Simulation summary

orthorhombic BaNi2P2 (Fddd) was studied in r²SCAN, where its DOS at EF equals 0.60 per eV per atom.

triclinic Rb5Np2Cl12 (P-1) was studied in r2SCAN+U, where its Np local moment equals 3.30 μ_B.

tetragonal V4MoRu (P4/mmm) was studied in r²SCAN, where its abs. cross section per particle volume (small sphere in water, 400–700 nm) equals 8.4 μm²/μm³ and its abs. cross section per particle volume (small sphere in water, 700–1350 nm) equals 3.7 μm²/μm³.

BaAl2 (Fd-3m) was studied in r²SCAN (remark: metallic, and in good metals electrons carry most of the heat), where its electronic part of the thermal conductivity at 300 K derived from the electrical resistivity via the W–F law equals 23 W/(m·K), its ratio of bulk modulus to shear modulus equals 1.33, its longitudinal wave velocity equals 4.64 km/s, its transverse wave speed cT equals 2.85 km/s, its average sound speed v_avg equals 3.14 km/s, its Debye temperature TD equals 317 K and its κph,min equals 0.66 W/(m·K).

Within r²SCAN, tetragonal PdAl2 (I4/mmm) is found to have an average net Bader charge per Pd atom of -2.19 e and an average net Bader charge per Al atom of 1.10 e.

orthorhombic Au2Zn2Al (Cmc21) was studied in r²SCAN, where its reflectance dip wavelength equals 570 nm and its reflectance R(λ_dip) equals 62 %.

Within r2SCAN+U, CrIrO4 (Cmmm) is found to have an imaginary part of the interband dielectric function at 0.5 eV of 7.2, an imaginary part of the interband dielectric function at 0.75 eV of 12, an imaginary part of the interband dielectric function at 1 eV of 10, an imaginary part of the interband dielectric function at 1.25 eV of 13, an imaginary part of the interband dielectric function at 1.5 eV of 7.9 and an imaginary part of the interband dielectric function at 2 eV of 4.9.

monoclinic CsTlMn2Cl6 (C2/c) was studied in r2SCAN+U+rVV10, where its ΔE to next VB (same spin) equals 0.17 eV.